monoclinic Sr3NF3 [P2_1/m] was studied in DFT-HSE06, where its mean distance from the Sr site to its first shell of neighbours equals 2.583 Å.
monoclinic Sr2ZnNAs [P2_1/m] was studied in DFT-r2SCAN, where its mean distance from the Sr site to its first shell of neighbours equals 2.649 Å.